Calculated properties

monoclinic Cs4NiO4 in #12 by HSE06 hybrid DFT -> average bond length from Cs to its 4 closest atoms 2.969 Å